Calculated properties

We ran DFT (PBEsol) on La2Mn2CGe2 (space group C2/m) and found that its calculated band gap is 0.00 eV.

We ran r²SCAN+SOC on the Au(Zn) defect in hexagonal ZnTe (space group P63mc, #186) (substituted fraction x = 1/18) (remark: doubtful: it includes the strain energy of another functional's geometry) and found that its substitution energy is 1.51 eV.

When HfTaCN (space group R-3m, #166) is calculated with vdW-DF2 (remark: doubtful: it includes the strain energy of another functional's geometry), the formation energy is -1.01 eV/atom.

When the neutral Va(B) defect in SrZnB2O5 (space group C2, #5) (27-atom supercell, elemental reference states) is calculated with TM (remark: doubtful: it includes the strain energy of another functional's geometry), the formation energy is 8.13 eV.

When the Li(Pd) defect in FeCoPd2P2 (space group P-4m2, #115) (substituted fraction x = 1/8) is calculated with DFT (PBEsol), the substitution energy is -0.34 eV.

When the (100) surface plane of Mo2Co3Si4 (space group Imm2, #44) (thickness t = 7.7 Å) is calculated with optPBE-vdW, the density of states within about 0.2 eV of the Fermi level is 0.428 states/eV per atom.

We ran HSE12s on Rh6SnSb (space group Fm-3m, #225) and found that its density of states within about 0.4 eV of the Fermi level is 0.529 states/eV per atom.

When the neutral Va(C) defect in LiScC2O6 (space group R-3, #148) (30-atom supercell, elemental reference states) is calculated with DFT (PBEsol), the formation energy is 7.42 eV.

We ran hybrid DFT (HSE06) on the (11-20) surface plane of SrIrZnSn (space group R3m, #160) (thickness t = 8.8 Å) and found that its ionization energy is 3.90 eV.

We ran hybrid DFT (HSE06) on the (110) surface of CrGeO4 (space group I41md) (8.8 Å film) (remark: doubtful: it includes the strain energy of another functional's geometry) and found that its surface energy is 1.25 J/m2.

We ran DFT (PBEsol) on the Zr(Y) defect in YSc2 (space group P-3m1, #164) (substituted fraction x = 1/9) and found that its substitution energy is 0.01 eV.

When the (100) surface plane of Ga4AlSb5 (space group I-4m2, #119) (thickness t = 4.3 Å) is calculated with HISS, the electron affinity is 3.76 eV.

We ran DFT (r2SCAN) on the neutral H(i) defect in Ca3La2 (space group R-3m, #166) (35-site supercell, μ_Ca at the Ca-rich limit) and found that its formation energy is -0.83 eV.

We ran DFT (PBEsol) on the Al(Si) defect in TiSiC2 (space group P3m1, #156) (substituted fraction x = 1/9) and found that its calculated widest gap near the Fermi level is 1.042 eV and its calculated gap between filled and empty levels is 0.000 eV.

We ran SevenNet-l3i5 (machine-learned potential) on the (001) surface of TaNi6Cu5 (space group P2/m) (12.2 Å film) and found that its surface energy is 1.39 J/m2.

When the neutral Va(Y) defect (4-fold site) in Y5Ir4In (space group P4/mmm, #123) (40-atom supercell) is calculated with DFT (PBEsol), the density of states within about 0.4 eV of the Fermi level is 0.505 states/eV per atom.